Crystal; Symmetry; Case; Method; Remark; Result
orthorhombic Y4PbPTe2; Imma, #74; -; DFT (PBEsol); -; computed VBM–CBM gap 0.00 eV
orthorhombic CoPtNi2Si4; Fmm2, #42; ordering with I4mm symmetry, 100% of pairs unlike; HSE06 hybrid DFT; -; electronic density of states near the Fermi level (within about 0.4 eV) 0.229 states/eV per atom
rhombohedral Au2PSe; R-3m, #166; -; PET-OMAD-S (machine-learned potential); -; atomic volume 18.2 Å³/atom
murdochite-type Mg6MnO8; -; -0.5% strain applied along the [001] axis; PBEsol+SOC; -; total magnetic moment per atom 0.20 Bohr magnetons per atom
Ni3Ge4; C2/m; -; MACE-MPA-0 (machine-learned potential); -; min. optical phonon freq. at Γ (imag. as negative) 101.2 cm-1
orthorhombic CH4N2Se; P2_12_12, #18; at 3 gigapascals; HSE06+D3; -; computed VBM–CBM gap 3.27 eV
trigonal Y9Al3SO2; P-3m1, #164; -0.75% strain applied along the [0001] axis; r2SCAN meta-GGA; -; ⟨ε⊥⟩ 0.212 %
orthorhombic Fe3Pt2Pd; Imma, #74; AFM stacking of FM (110) layers; DFT (PBEsol); -; total magnetic moment per atom 0.00 Bohr magnetons per atom
monoclinic SbAs5S3Se6; Cm, #8; -; LMBJ; -; computed VBM–CBM gap 0.90 eV
monoclinic C7H5BrSe2; P2_1, #4; -; r²SCAN+D3(BJ); -; computed VBM–CBM gap 1.26 eV
orthorhombic Cu2ZnTiS2Se2; Fmm2, #42; -; DFT (PBEsol); -; computed VBM–CBM gap 0.37 eV
trigonal CrVZrN3; P3m1, #156; -; r2SCAN meta-GGA; doubtful; atomic volume 10.1 Å³/atom
monoclinic ordered Ga0.4Al0.6As0.2Sb0.8; Cm, #8; +2% strain along the [010] axis, no transverse cell relaxation; r2SCAN meta-GGA; doubtful; effective mass of electrons 0.08 mₑ
Ag2Te2O7; Imma; -1.5% biaxial strain in the (001) plane; r2SCAN meta-GGA; -; "maximum distance from Ag to its first-shell neighbors 2.862 Å; perpendicular strain ε⊥ along the (001) normal 2.046 %"
orthorhombic GaVO4; Pnc2, #30; -; mBEEF; doubtful; effective mass of electrons 2.17 mₑ
rhombohedral H4GeNCl3; R3, #146; -; rev-vdW-DF2; -; "Hill shear modulus 6.89 GPa; modulus of elasticity (Hill average) 17.16 GPa; single-crystal elastic constant C11 29.12 GPa; single-crystal elastic constant C12 13.27 GPa; single-crystal elastic constant C13 7.58 GPa"
monoclinic Ti2NbWC3; Cm, #8; -; DFT (PBEsol); -; average distance from the W site to its 4 nearest neighbors 2.112 Å
orthorhombic C4H6N2S2Pb; Pmmn, #59; -; r²SCAN+rVV10+SOC; -; hole conductivity effective mass (directional harmonic mean) 1.205 mₑ
tetragonal FePb4; P4/mcc, #124; at the lattice parameters of FeSn4; DFT-LDA; -; total magnetic moment per atom 0.00 Bohr magnetons per atom
triclinic ordered Mg0.25Cd0.25Hg0.5Se; P-1, #2; (010) biaxial strain, ε∥ = +2.4%, ε⊥ = 0; LC-ωPBE; -; computed direct band gap 6.691 eV
trigonal TiCo2Si6; P-3m1, #164; (11-20) biaxial strain, ε∥ = -3%, ε⊥ = 0; DFT (PBEsol); -; computed VBM–CBM gap 0.00 eV
rhombohedral TiSnTaS6; R3, #146; -0.8% isotropic strain within the (0001) plane; r2SCAN meta-GGA; -; electronic density of states near the Fermi level (within about 0.2 eV) 0.198 states/eV per atom
monoclinic Co4Pt3Mn2; C2/m, #12; (001) biaxial strain, ε∥ = -3.6%, ε⊥ = 0; DFT (PBEsol); doubtful; total magnetic moment per atom 0.12 Bohr magnetons per atom
LaAg2Al2; I4/mmm; -; DFT (PBEsol); -; electronic density of states near the Fermi level (within about 0.2 eV) 0.633 states/eV per atom
SiO2; P21; -; DFT-LDA; doubtful; hole conductivity effective mass (directional harmonic mean) 2.198 mₑ
MgCuGaTe3; Cm; -; DFT-LDA; doubtful; effective mass of electrons 0.08 mₑ
MoRuIrO6; P3m1; -2.4% biaxial strain in the (0001) plane; DFT-LDA; -; "electronic density of states near the Fermi level (within about 0.2 eV) 0.476 states/eV per atom; spin polarization ratio near the Fermi energy -30.30 %; maximum local spin moment 1.438 Bohr magnetons"
Ca3STe2; P-3m1; -; DFT-LDA; -; atomic volume 27.2 Å³/atom
tetragonal Ca2Ir4ZnGa3; P-4m2, #115; -; r2SCAN meta-GGA; -; computed VBM–CBM gap 0.00 eV
monoclinic ordered Mg0.5Hg0.25Zn0.25S; Cm, #8; +1.5% isotropic strain within the (010) plane; PET-OMat-S (machine-learned potential); -; atomic volume 23.6 Å³/atom
orthorhombic Fe4CoPd3B4; Amm2, #38; -; DFT (PBEsol); -; computed VBM–CBM gap 0.00 eV
cubic SnO2; Fd-3m, #227; [110], [001] shear strain component = +4.5%; rigid-ion Morse (force field); -; "strain energy Es 7.042 meV/atom; shearing stress 3.308 GPa"